Simulation summary

r²SCAN-L gives Hf$_{2}$Te$_{3}$SeCl$_{4}$ [Cm, #8] (remark: doubtful: it includes the strain energy of another functional's geometry) a formation energy of -1.29 eV per atom.
TASK gives BaHOBr [P6$_{3}$mc, #186] (in the SrHOBr lattice) (remark: doubtful) a hole mass (harmonic mean over directions) of 3.058 m_e.
PBEsol gives Ti$_{6}$C$_{3}$N$_{2}$ [C2/m, #12] (-3% (010) biaxial strain) a density of states within about 0.4 eV of the Fermi level of 0.334 states/eV per atom, an energy relative to the unstrained cell of 32.34 meV/atom and a mean in-plane stress, positive in tension of -16.86 GPa.
r2SCAN gives Zr$_{3}$PbC [Cmcm, #63] (+1.6% (010) biaxial strain) a longest distance from C to its first shell of neighbours of 2.375 Å and a strain normal to the (010) plane of -2.218 %.
revTPSS predicts that V2Pd3 [I4/mmm] has a computed band gap of 0.00 eV.
PET-OMAD-S (machine-learned potential) predicts that PtAu$_{8}$ [I4/mmm, #139] has a volume of 16.7 Å³ per atom.
r²SCAN+rVV10 gives La$_{4}$Ni$_{6}$Au$_{2}$SiGe$_{7}$ [I$\bar{4}$2m, #121] (+1% (001) biaxial strain) a density of states within about 0.4 eV of the Fermi level of 0.529 states/eV per atom, an energy relative to the unstrained cell of 1.638 meV/atom and a mean in-plane stress, positive in tension of 1.567 GPa.
r2SCAN predicts that Y$_{3}$ScO$_{6}$ [R3, #146] (-1.6% uniaxial strain parallel to [0001]) has a volume of 13.6 Å³ per atom.
SevenNet-l3i5 (machine-learned potential) gives TiCoNi$_{2}$ [P4/mmm, #123] (-2% (001) biaxial strain) a volume of 11.5 Å³ per atom.
r2SCAN predicts that Ta$_{3}$Sb$_{2}$ [R$\bar{3}$m, #166] (in the V$_{3}$Sb$_{2}$ lattice) has a mean distance to the nearest neighbour of 2.733 Å and a mean distance from the Ta site to its 11 nearest neighbours of 2.781 Å.
MACE-MPA-0 (machine-learned potential) gives SrPt$_{4}$Bi$_{6}$ [C2/c, #15] a shear modulus (Hill average) of 18.33 GPa, a Young's modulus (Hill average) of 50.53 GPa, a Poisson's ratio (Hill average) of 0.378, a longitudinal speed of sound in a polycrystal of 2.858 km/s, a transverse speed of sound in a polycrystal of 1.266 km/s and an elastic Debye temperature of 140.1 K.
PET-OMat-S (machine-learned potential) predicts that MnFe$_{2}$Co$_{4}$Pt$_{2}$ [P3m1, #156] has a lowest optical phonon at the zone centre (negative if imaginary) of 19.86 cm⁻¹.